First-principles data

crystal & symmetry & functional & average electron effective mass [m_0] \\
\hline
AlFrPo$_{2}$ & C2/c, monoclinic & PBEsol & 0.14 \\